Calculated properties

* CaIBr (calcium bromide iodide) (space group P2₁/m): r2SCAN+rVV10 shifted to the HSE06 gap optical absorption edge at 1 μm⁻¹ (direct transitions only) 5.40 eV, calculated absorption edge offset above Eg 0.57 eV, optical absorption edge at 10 μm⁻¹ (direct transitions only) 5.65 eV, coefficient of direct absorption for 589 nm light 0.00 per μm, ideal solar cell efficiency for a 0.5 μm thick absorber with direct absorption only 0.0 %
* Ba2Pt3AgSi4 (space group P-4m2): DFT-r2SCAN (remark: metallic, and in good metals electrons carry most of the heat) Pugh's ratio B/G 2.34, longitudinal speed of sound 4.19 km/s, transverse sound velocity 2.19 km/s, Debye-averaged speed of sound 2.45 km/s, ΘD 268 K, minimal lattice thermal conductivity (k_min) 0.65 W m⁻¹ K⁻¹
* ZrTi₂Pd₄P₄ (space group Pm): DFT-r2SCAN average Bader volume per Zr atom 12.9 Å^3, average Bader volume per Ti atom 10.1 Å^3, average Bader volume per Pd atom 17.0 Å^3, average Bader volume per P atom 18.2 Å^3
* Mn4Al11 (space group P-1): DFT-r2SCAN second-order elastic constant C11 210 GPa, second-order elastic constant C12 18.5 GPa, second-order elastic constant C13 46.1 GPa, second-order elastic constant C22 225 GPa, second-order elastic constant C23 38.7 GPa, second-order elastic constant C33 194 GPa
* SrLa₂Ni₂ (space group P4/mbm): DFT-r2SCAN reflectance dip wavelength 440 nm, reflectance at the local minimum of the reflection spectrum 53 %
* K2NdErTe4 (space group P2/m): r2SCAN+rVV10 electron DOS effective mass 0.97 mₑ, conduction-band effective DOS at 300 K 2.4e+19 cm⁻³, CB1–CB2 separation 0.03 eV, effective hole mass 0.52 mₑ, mdh* 1.0 mₑ, VB effective density of states at 300 K 2.5e+19 cm⁻³
* Ba₂AuS (space group Pmmn): r2SCAN+rVV10 maximum ρλ over the transport axes 80.3 ×10⁻¹⁶ Ω m²
* ScSbSe3 (space group P21/m): r2SCAN+rVV10 second-order elastic constant C44 7.7 GPa, second-order elastic constant C55 11.7 GPa, second-order elastic constant C66 29.5 GPa, second-order elastic constant C15 -0.9 GPa, second-order elastic constant C25 0.6 GPa, second-order elastic constant C35 0.7 GPa
* TlMnInI₄ (space group P2₁/m): r2SCAN+U+rVV10 nearest-neighbour Mn–I distance 2.69 Å, nearest-neighbour Tl–I distance 3.45 Å, nearest-neighbour In–I distance 3.47 Å
* NbVPt₆ (space group P4/mmm): DFT-r2SCAN electron occupation of the 4d subshell per niobium atom 4.0, DOS-weighted average of E − EF over occupied Nb 4d states -4.21 eV, electron occupation of the 3d subshell per vanadium atom 3.7, DOS-weighted average of E − EF over occupied V 3d states -2.14 eV, electron occupation of the 5d subshell per platinum atom 8.9, DOS-weighted average of E − EF over occupied Pt 5d states -4.07 eV
* NaCoNp₂O₈ (space group Cmmm): DFT-r2SCAN μ_Co 2.84 μB, μ_Np 0.97 μB
* BaPt₂GeBi (space group P2₁/m): DFT-r2SCAN average Bader volume per Ba atom 24.5 Å^3, average Bader volume per Pt atom 25.4 Å^3, average Bader volume per Ge atom 16.4 Å^3, average Bader volume per Bi atom 25.8 Å^3